DFT results

Within r2SCAN on r2SCAN+rVV10 geometries, intact adsorbed AlCl3 on amorphous SiO₂ bearing 4.1 silicon-bound CH₃ groups per square nanometer (0.69 nm⁻² coverage) (remark: one small patch, and a learned potential made the glass) is found to have a vacuum-level shift upon adsorption (vs. the adsorbate-free surface) of 1.05 eV.
Intact adsorbed CoCp(CO)2 on hydroxylated monoclinic HfO₂ (1̄11) facet with 2.3 terminal OH and 2.3 μ-OH groups per nm² (0.76 nm⁻² coverage) was studied in r2SCAN on r2SCAN+rVV10 geometries (remark: a bond of the surface opens), where its vacuum-level shift upon adsorption (vs. the adsorbate-free surface) equals -0.46 eV.